[r2SCAN] Mo₂NbCN₂ (#156), (112̄0) face, 8.8 Å thick (remark: doubtful: it includes the strain energy of another functional's geometry): surface energy γ = 2.76 J/m²
[PET-OMat-S (machine-learned potential)] In₂BaSiGe (#107), (100) face, 4.6 Å thick: surface energy γ = 0.36 J/m²